DFT results

Q: What does PBEsol give for ScCoC2 (Amm2, orthorhombic) (remark: without LO-TO splitting)?
A: The highest Γ-point phonon frequency is 1364 1/cm.

Task: estimate the r2SCAN result for Rb2LaBiS4 (P2/m, monoclinic) (under 4 GPa pressure) (remark: without LO-TO splitting).
Answer: highest Γ-point phonon frequency 277 1/cm

Q: What does PBEsol give for VSi2C3 (P3m1, trigonal) (remark: without LO-TO splitting)?
A: The highest Γ-point phonon frequency is 787 1/cm.

Task: estimate the HSE06 result for YLaInSn (F-43m) (on the lattice of CaLaInSn) (remark: without LO-TO splitting).
Answer: highest Γ-point phonon frequency 109 1/cm

Q: What does r2SCAN give for VPd2Ag (P4/mmm, tetragonal) (remark: without LO-TO splitting)?
A: The highest Γ-point phonon frequency is 272 1/cm.

Q: What does HSE06 give for PdSb2 (Pnnm, orthorhombic) ([010] axis strained by +2.4%, remaining dimensions unchanged) (remark: without LO-TO splitting)?
A: The highest Γ-point phonon frequency is 194 1/cm.

Q: What does PBEsol give for HfTi2Re (Immm, orthorhombic) (remark: without LO-TO splitting)?
A: The highest Γ-point phonon frequency is 254 1/cm.

Task: estimate the r2SCAN result for Ba3Lu2S6 (I4/mmm, tetragonal) (remark: without LO-TO splitting).
Answer: highest Γ-point phonon frequency 360 1/cm

Task: estimate the PBEsol result for CdMn2SnO6 (R3) (remark: without LO-TO splitting).
Answer: highest Γ-point phonon frequency 566 1/cm

Task: estimate the PBEsol result for SrMgZn2Ge2 (P-3m1, trigonal) ((0001) in-plane biaxial strain of -2.4%, no out-of-plane cell relaxation) (remark: without LO-TO splitting).
Answer: highest Γ-point phonon frequency 249 1/cm

Q: What does r2SCAN give for Ti2VSi3 (Amm2, orthorhombic) (under 8 GPa pressure) (remark: without LO-TO splitting)?
A: The highest Γ-point phonon frequency is 444 1/cm.

Q: What does EAM (force field) give for W5Ag (Cmmm, orthorhombic) (remark: without LO-TO splitting)?
A: The highest Γ-point phonon frequency is 228 1/cm.